C (Fd-3m) / GW (G₀W₀@PBEsol) / computed smallest direct gap 7.303 eV [measured: smallest direct gap = 7.4 eV (diamond, 298 K)]
Cu2Ga2S3Se (C2) / DFT (PBEsol) (remark: doubtful) / density 4.744 g/cm³ / mean distance from the Ga site to its 4 nearest neighbours 2.347 Å
tetragonal Sr2RuO2S2 (I4/mmm, tetragonal), +1.5% biaxial strain parallel to (110), zero out-of-plane strain / WC / magnetic moment 0.3 μB/atom
WAsBr, two-dimensional structure, biaxially strained in plane by +0.5% / PET-OMAD-S (machine-learned potential) (remark: without LO-TO splitting) / highest zone-center phonon 257 cm-1
Ga4N3P (Amm2) / PET-OMat-S (machine-learned potential) / volume 14 Å³/atom
tetragonal ScNi4Ga8 (I4/mmm, tetragonal) / DFT (PBE) / formation energy -0.4 eV/atom
tetragonal LuCoGa5 (P4/mmm, tetragonal) / MACE-MPA-0 (machine-learned potential) / volume 17 Å³/atom
Pb3SnTi2O9 (P4/mmm) / MACE-MPA-0+D3(BJ) (machine-learned potential) / volume 13 Å³/atom
PtLiGe2 (Pnnm) / DFT (PBEsol) / formation energy -0.4 eV/atom
monoclinic PdNi3Ge4 (Pm, monoclinic), uniaxial strain ε = -2.4% along [100] / SCAN / density of states within about 0.2 eV of the Fermi level 0.318 states/eV per atom
monoclinic Ti2V2Si3Ge (Pm, monoclinic), uniaxial strain ε = -1% along [010] / DFT (PBE) / computed band gap 0.0 eV
Ta3V3B8 (Cm), -3.6% biaxial strain in the (001) plane / DFT (PBEsol) / density of states within about 0.4 eV of the Fermi level 0.346 states/eV per atom / energy relative to the unstrained cell 52.55 meV/atom / mean in-plane stress, positive in tension -25.86 GPa
ZrVC2 (C2/m), -0.8% uniaxial strain along [100] / PET-OMat-S (machine-learned potential) / volume 11 Å³/atom
orthorhombic IrWO5 (Amm2, orthorhombic), under biaxial strain of -0.8% in the (001) plane / DFT (PBEsol) / density of states within about 0.2 eV of the Fermi level 0.235 states/eV per atom / energy relative to the unstrained cell 3.220 meV/atom / mean in-plane stress, positive in tension -4.890 GPa
tetragonal MgNb2O6 (P4_2/mnm, tetragonal), -1.5% biaxial strain parallel to (001), zero out-of-plane strain / DFT (PBEsol) (remark: doubtful: the k-points may have missed a band edge, or a crossing of bands) / electron effective mass 1.26 m_e
orthorhombic RhCuAl4 (Cmmm, orthorhombic) / SevenNet-0 (machine-learned potential) / volume 17 Å³/atom